decomposition of adsorbed CHCCHCHCHC to adsorbed CCHCHCHC and adsorbed CH on the Ir(111) surface by r²SCAN+rVV10//rev-vdW-DF2 (remark: the same calculation in rev-vdW-DF2 missed its lab check) -> forward activation barrier from the adsorbed reactant 1.14 eV
c-Si, (Oᵢ + Zn(Si)) complex, charge -1, spin 1/2, about Cs symmetry, nucleus: Si with 4 Si at 2.35 to 2.36 Å, 7.27 Å from the atom with the most spin by HSE -> N↑ − N↓ in the atom's Voronoi cell 0.035 electrons, s-projected spin magnetization within the atom's PAW sphere 0.004 electrons, PAW-sphere p spin population of the atom 0.010 electrons, d-projected spin magnetization within the atom's PAW sphere 0.001 electrons
hydroxylated ZrO₂(1̄11) in the monoclinic phase, with 4.5 bridging OH/nm², MoO2Cl2 adsorbed on a full inhibitor layer of acetylacetone (enol) (bound by Hacac + OH* → C5H7O2* + H2O; 3.0 per nm²), less one molecule per cell,, 1.33 nm² cell, gas at 10 Pa by transition-state theory on r²SCAN+rVV10 (remark: not checked against measurements; the reference layer relaxed to a lower form; with estimated vibrations) -> log₁₀ of the equilibrium fractional surface coverage of the undissociated molecule at 400 °C, reactions excluded -4.6
orthorhombic strontium nickel phosphide (SrNi₂P₄) in Fddd, #70, r2SCAN structure, axes a < b < c by HSE -> (ρ₀λ)_a, constant mean free path 29.9 ×10⁻¹⁶ Ω m², product of bulk resistivity and electron mean free path for current along b, with constant mean free path 20.8 ×10⁻¹⁶ Ω m², ρλ along the c axis at constant λ 39.5 ×10⁻¹⁶ Ω m², ratio λ/⟨σ⟩ of mean free path to direction-averaged conductivity (constant λ) 28.1 ×10⁻¹⁶ Ω m²
trivalent germanium defect (bonded to two Ge and one O) capped with F near the (001) Ge/Al₂O₃ interface, 0.2 Å into the Ge from interface 2, the lower (001) face of Ge against Al2O3 by r²SCAN (remark: one site in one model; the site was built around H, so may be tight; a lower structure may be missing; not checked against measurements) -> binding energy E_b (> 0 if bound) with respect to the F interstitial 7.1 Å deep in Ge, for E_F at the Ge VBM 1.53 eV, energy released on capture of an interstitial F atom from 7.1 Å inside the Ge with the Fermi level midway between the VBM and CBM of Ge 1.27 eV, binding energy E_B in the n-type limit (E_F at the Ge CBM, reference: F interstitial 7.1 Å into the Ge, positive means bound) 1.00 eV
amorphous In-Ga-Zn-O (In:Ga:Zn = 1:1:4), Zn atom (bonded to 4 O; 2.17 Å from the defect) at an O vacancy (charge 0; the missing O was bonded to 1 Ga and 3 Zn; nearest metals Zn at 1.5 Å, Ga at 1.6 Å, Zn at 2.2 Å, Zn at 2.6 Å and Zn at 2.8 Å) by HSE06 on r²SCAN geometries (remark: such values missed their lab check; a learned potential made the glass; includes a lasting rearrangement of the glass) -> C_Q(⁶⁷Zn) -25.8 MHz
PtAl in P213, off-center O on Al's site by GGA-PBEsol (remark: not checked against measurements) -> relative formation energy of O (most stable site = 0) under extreme Pt-rich conditions, at which a native defect forms at no energy cost 0.77 eV, relative formation energy of O (most stable site = 0) under extreme Al-rich conditions, at which a native defect forms at no energy cost 4.58 eV, E_f − E_f,min for O sites at mid-range chemical potentials 2.68 eV
surface reaction Ti(NH₂)Cl₃(ads) → Ti(HCl)(NH)Cl₂(ads) on TiN(100) with N/Ti termination by r²SCAN+rVV10//rev-vdW-DF2 (remark: this method puts whole depositions too far uphill) -> ΔE_rxn (species adsorbed separately) 2.62 eV
anatase TiO2 with 1 Gd for Ti and 1 interstitial H in 8 formula units, lowest arrangement found, stress-free by HSE06 on r²SCAN+rVV10 geometries (remark: the same calculation in r2SCAN+rVV10 missed its lab check; these methods wrongly put other TiO2 phases below rutile) -> ΔE_tot w.r.t. the rutile-type phase -82.3 meV per formula unit
trivalent silicon defect bonded to three oxygen atoms near the boundary between nitrided SiO₂ and (110) silicon, 6.1 Å into the amorphous SiO2 from interface 1 by HSE (remark: one site in one model; one charge is only metastable; a lower electronic state wasn't relaxed; a little of the charge lies in the stack's own bands; has a partly filled orbital; this method missed its lab check) -> E(0/-1) − E_V, with E_V of Si 2.06 eV, (0/-1) charge transition level below the CBM of Si -0.94 eV, E(0/-1) − E_V, with E_V of amorphous SiO₂ 5.63 eV, trap depth below the conduction band of amorphous SiO₂, 0/-1 transition 1.84 eV
bare W(110) slab, reacted H2O2 (split into 2 × OH (on W)), coverage 0.88 per nm² by r²SCAN on r²SCAN+rVV10 geometries (remark: other products may be lower) -> work function of the adsorbate-covered surface 4.01 eV
bare, unpassivated (101̄0) AlN, C atom (bonded to 3 H and N; one of 4 alike) of intact adsorbed SiMe2(NMe2)2, coverage 1.08 per nm² by PBEsol ΔSCF on r²SCAN+rVV10 geometries (remark: not checked against measurements; at best metastable, as a reacted form is lower) -> change in C 1s binding energy from that of C bonded to one N and 3 H in bis(dimethylamino)dimethylsilane vapour 0.41 eV
amorphous In-Ga-Zn-O (In:Ga:Zn = 2:1:1), O atom (bonded to 1 In and 3 Zn at 1.98 to 2.12 Å), defect-free, quenched sample 6 by r²SCAN (remark: such values missed their lab check; a learned potential made the glass) -> ¹⁷O C_Q -1.85 MHz, EFG tensor asymmetry 0.87
Ti in the Σ5 (001) twist grain boundary of FCC Cu, most stable site, one solute atom per 0.64 nm² by r²SCAN -> nearest Cu neighbour distance from the Ti solute 2.64 Å, Q_Bader(Ti solute) 1.40 e, Hirshfeld spin moment of the Ti solute 0.42 μB, volume of the Voronoi polyhedron around the Ti solute 13.7 Å^3
the reaction Ru(acac)2(CO)2* → Ru(acac)(CO)2* + acac* on Ru(0001) precovered with 1.9 acac per nm², 1.59 nm² cell, acac: acetylacetonate by rev-vdW-DF2 (remark: a lower path may have been missed; DFT didn't follow the whole path) -> transition-state Ru–O bond length for the bond being broken 2.26 Å, rigid-slab imaginary frequency at the first-order saddle point, given as a positive number 119 cm-1, Q_ads^TS (Bader, net) -1.42 e, ZPE correction to the forward barrier -0.07 eV
an O vacancy near the interface of amorphous Al2O3 on amorphous SiO2, 5.9 Å into the amorphous SiO2 from interface 1, at a site bonded to 2 Si by HSE (remark: one site in one model) -> total spin moment in charge state +1 1 μB, shortest Si···Si separation across the vacancy, charge state +1 4.34 Å, Hirshfeld spin moment of the Si atom carrying the most spin, charge state +1 0.67 μB
InGaZnO₄ (amorphous, low density, 5.53 g/cm³), O atom (bonded to 1 In, 1 Ga and 2 Zn; 2.91 Å from the defect) at an O vacancy holding one H (charge +1; as H on metal; the missing O was bonded to 1 Ga and 2 Zn; nearest metals Ga at 1.7 Å, Zn at 1.8 Å, Zn at 2.4 Å, Zn at 3.3 Å and Zn at 3.4 Å) by LAK on r²SCAN geometries (remark: such values missed their lab check; a learned potential made the glass) -> ¹⁷O C_Q 2.48 MHz
amorphous In-Ga-Zn-O (In:Ga:Zn = 1:1:2), In atom (bonded to 5 O and 1 H; to 5 O without the defect; 2.05 Å from the defect) at interstitial H (charge -1; as H on metal; nearest metals Zn at 1.7 Å, In at 2.1 Å, Zn at 2.3 Å, Ga at 2.6 Å and In at 3.2 Å) by LAK on r²SCAN geometries (remark: such values missed their lab check, which had only other elements; a learned potential made the glass; usually not the lowest form at this charge) -> ¹¹⁵In nuclear quadrupole coupling constant (C_Q) -231 MHz
gaseous AlMe2Br, name: bromodimethylaluminium by CCSD(T)//ωB97X-D3(BJ) (remark: not checked against measurements) -> adiabatic electron affinity 0.46 eV, vertical detachment energy of the anion 1.40 eV
single gas-phase pair of neutral Sc and Mo atoms, lowest electronic state found, head-on collision, by centre-of-mass energy by scalar-relativistic PBE0 (remark: not checked against measurements) -> r_min at 1 eV 1.704 Å, r_min at 3 eV 1.619 Å, r_min at 10 eV 1.455 Å, r_min at 30 eV 1.265 Å, r_min at 100 eV 1.022 Å, r_min at 300 eV 0.803 Å
gaseous TiCp(NH2)2, name: diamido(cyclopentadienyl)titanium by binary-encounter-Bethe (BEB) theory on Hartree-Fock orbitals with an ωB97M-V threshold (remark: not checked against measurements; Hartree-Fock's electronic state may differ from DFT's) -> k_iz (Maxwellian, T_e = 2 eV) 2.4e-15 m³/s, k_iz (Maxwellian, T_e = 3 eV) 1.1e-14 m³/s, k_iz (Maxwellian, T_e = 5 eV) 4.5e-14 m³/s, k_iz (Maxwellian, T_e = 10 eV) 1.8e-13 m³/s
monoclinic HfO2 in P21/c, Si on Hf's site, charge -1, spin 1/2, about C1 symmetry, nucleus: O with 1 Si at 1.67 Å and 2 Hf at 2.11 to 2.19 Å, 1.67 Å from the atom with the most spin by DD-PBE0 on HSE06 geometries -> isotropic ¹⁷O HFCC -63.4 MHz, ¹⁷O anisotropic HFCC A_aniso (A∥ = A_iso + 2A_aniso) -8.65 MHz, electric quadrupole interaction constant eQV_zz/h of O-17 -3.33 MHz, N↑ − N↓ in the atom's Voronoi cell 0.053 electrons
gaseous AlCl2(hfac)⁻, doublet, anion of: dichloro(hexafluoroacetylacetonato)aluminium by ωB97X-D3(BJ) -> centre-to-ligand Al–Cl distance 2.137 Å, centre-to-ligand Al–O distance 1.771 Å, angle subtended at Al by two Cl atoms 110 °, Cl–Al–O angle 111 °, angle subtended at Al by two O atoms 102 °
one Al adatom on Al(111) with substitutional Ge at x = 0.25 in the first atomic layer by transition-state theory on RPBE with r²SCAN+rVV10's prefactor (remark: not checked against measurements; the added element's arrangement is assumed) -> jump rate per path along the easiest diffusion direction at 25 °C 5.5e+10 s⁻¹, jump rate per path along the easiest diffusion direction at 100 °C 1.3e+11 s⁻¹